At the HISS level, a Si vacancy with added 2 H near the interface of SiO2 on 4H-SiC(11-20) (depth 2.3 Å in 4H-SiC, interface 1) (remark: one site in one model; a broken-symmetry spin state; the same calculation in HSE06 missed its lab check) shows a 0/-1 CTL referenced to the 4H-SiC VBM of 1.99 eV.
At the HISS level, a near-interface Si dangling bond with three C back-bonds at Al<sub>2</sub>O<sub>3</sub>/4H-SiC(0001) (distance from interface 1 0.9 Å, within 4H-SiC, (0001) Si-face in contact with Al<sub>2</sub>O<sub>3</sub>) (remark: one site in one model; the same calculation in HSE06 failed its lab check) shows a +1/0 CTL referenced to the 4H-SiC VBM of 1.97 eV and a 0/-1 CTL referenced to the 4H-SiC VBM of 3.01 eV.